First-principles data

monoclinic HfO2, Sr–Y defect pair (Sr_Hf–Y_Hf) by r2SCAN (remark: the host may rearrange around Sr_Hf–Y_Hf(-1); the host may rearrange around Sr_Hf(0)) -> pair binding energy for (Sr_Hf–Y_Hf)⁻¹ formed from Sr_Hf⁰ + Y_Hf⁻¹ (isolated defects minus complex) 0.43 eV